formula	space group	system	method	remark	effective mass of electrons [m0]	experiment
RbZn4P3	R-3m	-	DFT (PBEsol)	doubtful: the gap is so narrow that the bands may be inverted	0.29	-
Hf$_3$Se$_5$Te	R3	-	N12	doubtful: the gap is so narrow that the bands may be inverted	0.43	-
CsLaPbF6	P31c	P3 order with 100% unlike pairs	DFT (PBEsol)	-	2.47	-
C$_5$H$_{13}$N$_3$O$_3$	P-1	+1% equibiaxial strain in (001)	HSE06+D3(BJ)	doubtful	5.71	-
wolframite-type GaTaO$_4$	-	-1% equibiaxial strain in (010)	HSE06 hybrid DFT	-	0.86	-
YbH$_4$N$_2$	I4$_1$/amd	-	DFT (PBEsol)	-	0.39	-
InAl$_4$P$_4$As	R3m	-	DFT (PBEsol)	-	0.33	-
CsAu	Pm-3m	at 2 GPa	rSCAN	-	0.23	-
RbCdBiBr$_6$	P312	-	TM	-	0.96	-
C6H8N10O10	P-1	-0.5% biaxial strain in the (001) plane	r2SCAN+D3(BJ)	-	4.40	-
CuK4RbSb2	R-3m	-	PBEsol+D3	-	0.19	-
Mg2SnSi2O8	C2/m	on the lattice of Mg2SnGe2O8	DFT (PBEsol)	-	0.35	-
SnZrO3	P4mm	+1% uniaxial strain along [110], other dimensions held	DFT (PBEsol)	-	0.34	-
Mg$_2$CuGaSe$_4$	I-4	-	MS-B86bl	-	0.16	-
Cu$_2$ZnSiS$_2$Se$_2$	Fmm2	at 4 GPa	MS2	-	0.19	-
C$_{16}$H$_8$Te$_3$	P2$_1$2$_1$2$_1$	-	DFT-LDA	doubtful	7.40	-
LiAg$_2$PCl$_6$	R3	-	DFT (PBEsol)	doubtful	1.65	-
Al$_3$Sc$_2$In$_2$N$_7$	I4/mmm	-	r2SCAN meta-GGA	-	0.35	-
Mg4N2Se	Cmcm	-	r2SCAN meta-GGA	-	0.19	-
SrPb$_2$Te$_3$	P-3m1	-	GLLB-SC	-	0.21	-
Ba$_3$HfGeO$_7$	I4mm	-	r2SCAN meta-GGA	-	0.62	-
MgZnHfO4	Imma	-	r2SCAN meta-GGA	-	0.39	-
In$_2$O$_3$	Cmc2$_1$	-	DFT (PBEsol)	-	0.28	In2O3 (cubic, Ia-3): electron mass = 0.3 m_e
CdAs$_2$	I4$_1$22	ε$_{biax}$ = +1.6% in the (100) plane, all other strains zero	HLE17	-	0.11	unstrained CdAs2 (I4122): electron mass = 0.2 m_e